First-principles data

| Crystal | System | Method | Remark | Result |
|---|---|---|---|---|
| homogeneous gas reaction SiCl(CH$_{3}$)$_{3}$ + H → SiCl(CH$_{2}$)(CH$_{3}$)$_{2}$ + H$_{2}$ (abstraction by H) | - | CCSD(T)//ωB97X-D3(BJ) | the same calculation in ωB97M-V missed its lab check on activation energies | activation enthalpy at 298 K (from separated reactants, doublet path) 38.9 kJ/mol |
| CHNH$_{2}$* dissociation into NH$_{2}$* + CH* on the silicon-terminated (210) surface of HfSi (b < c < a setting) | - | harmonic transition-state theory on optB88-vdW//rev-vdW-DF2 | the same calculation in rev-vdW-DF2 missed its lab check on barriers | log10 of the forward rate constant in s⁻¹ (200 °C) 5.4; log10 of the forward rate constant in s⁻¹ (300 °C) 6.9; log10 of the forward rate constant in s⁻¹ (400 °C) 7.9; log10 of the backward rate constant in s⁻¹ (300 °C, per site at unit coverages) 2.6 |
| ZrO$_{2}$ in the polar orthorhombic Pca2_1 structure doped with Sn at 3.12% of cation sites and containing uncompensated O vacancies at 1.56% of O sites | stress-free, one quasi-random Zr31SnO63 cell | DFT-HSE06 | not checked against measurements | lattice constant a 5.280 Å; lattice constant b 5.051 Å; lattice constant c 5.093 Å |
| surface step CH$_{3}$C(O)CCCH$_{2}$(ads) → CH$_{3}$CCCCH$_{2}$(ads) + O(ads) on CsCl-structured RuSi(110) with mixed Ru/Si termination | - | optB88-vdW//rev-vdW-DF2 | not checked against measurements | reaction energy (each species adsorbed separately) 0.39 eV |
| gaseous GaEtCl2 | name: dichloro(ethyl)gallium | B2GP-PLYP-D3(BJ)//ωB97X-D3(BJ) | - | vertical ionization energy 10.58 eV |
| saturated AlN(10$\bar{1}$0) with one Al–NH$_{2}$ bond per topmost Al and one N–H bond per topmost N | loss peak (mostly the symmetric N-H stretch of weakly hydrogen-bonded NH2 bonded to Al) in the infrared difference spectrum (after less before, reacting groups only, field normal to the surface, 20 cm-1 line width) of the step N-H* + HfCl4 → N-HfCl3* + HCl, 0.9 nm² cell | r2SCAN+rVV10 | noisy force constants; the product may have lower forms | harmonic wavenumber 3443 cm-1 |
| Pca2₁ ZrO$_{2}$ with 12.5% Ti on the cation sites | (111) film at -2% biaxial strain, one quasi-random Zr28Ti4O64 cell, single domain, axis 1 the long one and 3 along the polarization as counted from fluorite | DFT (LDA) | not checked against measurements | piezoelectric constant d33,f of a clamped film (along its normal) -2.83 pm/V |
| CH$_{3}$CH(CH$_{2}$)OH* → CH$_{3}$C(CH$_{2}$)OH* + H* on Ir(111) | - | harmonic transition-state theory on RPBE//rev-vdW-DF2 | - | log10 of the forward rate constant in s⁻¹ (200 °C) 10.4; log10 of the forward rate constant in s⁻¹ (300 °C) 10.9; log10 of the forward rate constant in s⁻¹ (400 °C) 11.3; log10 of the backward rate constant in s⁻¹ (300 °C, per site at unit coverages) 9.9 |
| amorphous oxide with a metal composition of In:Ga:Zn = 1:1:2 | O atom (bonded to 3 In and 1 Zn at 1.94 to 2.34 Å), defect-free, quenched sample 1 | DFT-r2SCAN | such values missed their lab check; a learned potential made the glass | quadrupole coupling C_Q of ¹⁷O -2.80 MHz; field-gradient asymmetry η 0.20 |
| NHN* → NH* + N* on Mo(321) | - | harmonic transition-state theory on optB88-vdW//rev-vdW-DF2 | the same calculation in rev-vdW-DF2 missed its lab check on barriers | log10 of the forward rate constant in s⁻¹ (200 °C) 12.1; log10 of the forward rate constant in s⁻¹ (300 °C) 12.3; log10 of the forward rate constant in s⁻¹ (400 °C) 12.4; log10 of the backward rate constant in s⁻¹ (300 °C, per site at unit coverages) -7.2 |
| 5-layer stack of BN in Ab Ba Cb Bc Cb stacking | sites lettered from the bottom, anions in capitals | DFT (LDA) | not checked against measurements | lattice constant (fixed at the lone layer's) 2.489 Å; electrostatic potential step (vacuum above minus below) -150.1 mV; out-of-plane 2D polarization (positive upward) -1.329 pC/m |
| amorphous InGaZnO$_{4}$ generated with a cooling rate of 270 K/ps | 96 O atoms, defect-free, quenched sample 3 | r2SCAN with semicore states | such values missed their lab check; a learned potential made the glass | mean size of the quadrupole coupling C_Q of ¹⁷O (over all) 3.82 MHz; mean size of the quadrupole coupling C_Q of ¹⁷O (over the 48 bonded to 3 metals) 4.96 MHz; mean size of the quadrupole coupling C_Q of ¹⁷O (over the 47 bonded to 4 metals) 2.58 MHz |
| Cu (111), bare | reaction Ti(NMe2)4 → C8H23N4Ti* + H* (by C-H scission; Ti(NMe2)4 = tetrakis(dimethylamido)titanium), 0.88 nm² cell, gas at 10 Pa | transition-state theory on r2SCAN+rVV10 | this method missed its lab check on sticking probabilities; assumes that the H is carried off; crowded by its periodic images; with estimated vibrations | log10 of the net rate per site in s⁻¹, ignoring competing reactions (150 °C) 3.4; log10 of the net rate per site in s⁻¹, ignoring competing reactions (250 °C) 2.2; log10 of the net rate per site in s⁻¹, ignoring competing reactions (350 °C) 1.2; log10 of the net rate per site in s⁻¹, ignoring competing reactions (450 °C) 0.6 |
| wurtzite AlN with Ca on 12.5% of the cation sites and Ti on 12.5% of the cation sites | stress-free, one quasi-random Al36Ca6Ti6N48 cell, single domain | DFT-r2SCAN | not checked against measurements | piezoelectric constant e33 1.62 C/m²; piezoelectric constant e31 -0.51 C/m²; piezoelectric constant e15 -0.27 C/m²; piezoelectric constant e31,f of a clamped film -1.19 C/m² |
| amorphous Ga$_{2}$O$_{3}$ | Ga atom (bonded to 4 O at 1.81 to 1.90 Å) (the higher in coupling of 2 such), defect-free, quenched sample 1 | HSE06 on r2SCAN geometries | such values missed their lab check; a learned potential made the glass | quadrupole coupling C_Q of ⁷¹Ga 23.0 MHz |
| gas-phase DEA channel BCl$_{2}$(O$_{2}$CH) + e⁻ → BCl$_{2}$⁻ + O$_{2}$CH | - | B2GP-PLYP-D3(BJ)//ωB97X-D3(BJ) | not checked against measurements | thermochemical threshold energy at 0 K 4.47 eV |